DFT results

Be3MgS2Te2 (space group R3m) by r2SCAN => hole mass (harmonic mean over directions) 0.388 m_e
PbGe3S2Se2 (space group Imm2, no. 44) by optB88-vdW => hole mass (harmonic mean over directions) 0.246 m_e
TiSrY2O6 (space group R32, no. 155) by PBEsol (remark: doubtful) => hole mass (harmonic mean over directions) 2.072 m_e
CuAlSiO4 (space group I212121), at 3 GPa by r2SCAN (remark: doubtful) => hole mass (harmonic mean over directions) 6.607 m_e
Ga2InScS6 (space group P-3m1, no. 164) by PBE => hole mass (harmonic mean over directions) 0.391 m_e
Na2SiO3 (space group Cmc21, no. 36), under biaxial strain of +1.2% in the (010) plane by PBEsol+D3 (remark: doubtful) => hole mass (harmonic mean over directions) 3.140 m_e
Zn3SSeTe (space group P3m1, no. 156), under biaxial strain of +1.5% in the (0001) plane by PBE+D3(BJ) => hole mass (harmonic mean over directions) 0.234 m_e, energy relative to the unstrained cell 3.810 meV/atom, mean in-plane stress, positive in tension 1.740 GPa
PbTe (space group P63/mmc, no. 194) by PBEsol => hole mass (harmonic mean over directions) 0.181 m_e [expt.: PbTe (rock salt, Fm-3m): hole mass = 0.2 m_e]
SrKCO3F (space group P-6m2, no. 187), under biaxial strain of -1% in the (0001) plane by PBEsol (remark: doubtful) => hole mass (harmonic mean over directions) 1.624 m_e
Al5BN6 (space group R3) by r²SCAN+rVV10 => hole mass (harmonic mean over directions) 0.705 m_e
ordered AgMg0.5Hg0.5AsS3 (space group P1, no. 1), +1.5% strain along [100], no Poisson relaxation by mBJ (remark: doubtful) => hole mass (harmonic mean over directions) 1.407 m_e
Sn3N4 (space group P31c, no. 159) by PBE+D3 (remark: doubtful) => hole mass (harmonic mean over directions) 1.511 m_e
InCdScO4 (space group R3m, no. 160) by PBEsol (remark: doubtful) => hole mass (harmonic mean over directions) 1.583 m_e
HfZrS4 (space group P-3m1), -2.4% uniaxial strain along [1-100] by LDA (VWN) => hole mass (harmonic mean over directions) 0.532 m_e
Pb2AlBiO6 (space group Fm-3m), at 12 GPa by revPBE => hole mass (harmonic mean over directions) 0.555 m_e
SnTiPb2O6 (space group P4/mmm, no. 123) by LDA (remark: doubtful) => hole mass (harmonic mean over directions) 0.513 m_e
Bi2SrO4, 2D sheet, ε_biax = +1.5% in plane by PBE+D3 => hole mass (harmonic mean over directions) 2.945 m_e
ScSbI6 (space group R3, no. 146) by vdW-DF-cx => hole mass (harmonic mean over directions) 0.947 m_e
ScMgSe2I (space group P2/m, no. 10) by r2SCAN (remark: doubtful) => hole mass (harmonic mean over directions) 0.630 m_e
AlGa2PAs2 (space group Imm2, no. 44) by BLYP+D3 => hole mass (harmonic mean over directions) 0.156 m_e
ordered In0.25Ga0.375Al0.375N (space group Pm, no. 6), under biaxial strain of -3% in the (001) plane by mBJ => hole mass (harmonic mean over directions) 0.828 m_e
ordered Ga0.5AlIn0.5O3 (space group R3, no. 146), +1.5% [1-100]/[0001] shear strain by PBEsol (remark: doubtful) => hole mass (harmonic mean over directions) 1.812 m_e
PtSe2, 2D sheet, ΔL/L0 = +1% along the in-plane direction orthogonal to a shortest lattice vector, other dimensions clamped by GFN1-xTB (tight binding) => hole mass (harmonic mean over directions) 2.075 m_e, energy relative to the unstrained cell 0.652 meV/atom, uniaxial stress, positive in tension 0.524 N/m
SbI3Cl8 (space group P-1, no. 2) by PBE+D3 (remark: doubtful) => hole mass (harmonic mean over directions) 3.350 m_e
ZrCl4 (space group P2/c), at 1.5 GPa by LDA (remark: doubtful) => hole mass (harmonic mean over directions) 1.222 m_e
Sc2LaAlO6 (space group R3) by r2SCAN (remark: doubtful) => hole mass (harmonic mean over directions) 2.051 m_e
Ti2AlCuO6 (space group R3, no. 146), under biaxial strain of -1.5% in the (0001) plane by r2SCAN (remark: doubtful: two programs disagree under PBEsol) => hole mass (harmonic mean over directions) 4.236 m_e
stannite-type GaZn2CuS4 by r2SCAN => hole mass (harmonic mean over directions) 0.544 m_e
Zn3S2Se (space group R3, no. 146) by r2SCAN => hole mass (harmonic mean over directions) 0.425 m_e
WBi2O6 (space group Aea2, no. 41), +1.6% strain along [001], no Poisson relaxation by PBEsol => hole mass (harmonic mean over directions) 3.313 m_e, energy relative to the unstrained cell 1.400 meV/atom, uniaxial stress, positive in tension 2.263 GPa
LaGe2NbO6 (space group Amm2) by r2SCAN (remark: doubtful) => hole mass (harmonic mean over directions) 1.270 m_e
NaSbSeTe, 2D sheet by RPBE => hole mass (harmonic mean over directions) 0.401 m_e